{"formula": "am-InGaZnO4", "case": "O atom (neighbours Zn at 1.87 Å (which has 4 O), Zn at 2.01 Å (4 O), Zn at 2.07 Å (6 O), In at 2.14 Å (6 O); 2.59 Å from the defect) at interstitial H (charge 0; as H on metal; nearest metals Zn at 1.9 Å, In at 2.7 Å, Ga at 2.9 Å, Ga at 3.2 Å and In at 3.2 Å)", "xc": "HSE06 on r2SCAN geometries", "remark": "a learned potential made the glass; the structure isn't a minimum in HSE06; this form is never the stable one in HSE06", "isotropic ¹⁷O hyperfine coupling [MHz]": -16.1, "principal ¹⁷O hyperfine value (smallest in size) [MHz]": -8.0, "principal ¹⁷O hyperfine value (middle in size) [MHz]": -8.1, "principal ¹⁷O hyperfine value (largest in size) [MHz]": -32.2}